Simulation summary

At the r²SCAN+rVV10 level, a surface O atom (bonded to H and Si, and to Zr of the adsorbate; donating an H bond to O; 0.1 Å above the adsorbate-free surface's top heavy atom) beside the adsorbed product of the step O-Zr(NMe2)3* + O3 → O-Zr(NMe2)2(NMeCH2-OOOH)* (earlier: Zr(NMe2)4 binds at O-H and loses NMe2 as HNMe2) on hydroxylated α-cristobalite SiO2(101) (single silanols, 4.9 OH/nm²) (coverage 0.61 × 10¹⁴ cm⁻²) (remark: the product may have lower forms) shows a bond length O-H of 0.99 Å, a bond length O-Si of 1.64 Å, a bond length O-Zr (to the adsorbate) of 2.47 Å and a hydrogen-bond length from H to its acceptor (donated to O) of 1.70 Å.
At the r²SCAN+rVV10 level, a surface O atom (bonded to H and Ti, and to Ti of the adsorbate; donating an H bond to O; 0.3 Å above the adsorbate-free surface's top heavy atom) beside the adsorbed product of the step O-Ti(OtBu)3* + H2O → O-Ti(OH)(OtBu)2* + tBuOH (earlier: Ti(OtBu)4 binds at O-H and loses OtBu as tBuOH) on hydroxylated anatase TiO2(001), with 4.7 terminal OH per nm² (coverage 0.78 per nm²) (remark: the real surface's full reconstruction is left out; the product may have lower forms) shows a bond length O-H of 0.98 Å, a bond length O-Ti of 2.04 Å, a bond length O-Ti (to the adsorbate) of 1.96 Å and a hydrogen-bond length from H to its acceptor (donated to O) of 1.89 Å.